Calculated properties

K<sub>6</sub>ZnS<sub>4</sub> (No. 186)
functional: r²SCAN+rVV10
ΔH<sub>f</sub>: -1.29 eV per atom

Cu<sub>2</sub>Al<sub>2</sub>Se<sub>3</sub>S (No. 5), Si replacing S
functional: r²SCAN, against HSE06's band edges
donor ionization energy: 1.81 eV
acceptor ionization energy: 1.29 eV
depth of the deepest CTL from the closest band edge: 1.17 eV
photon energy ħω_max at the maximum of the defect emission band: 1.14 eV
classical carrier capture barrier ΔE<sub>b</sub>: 2.11 eV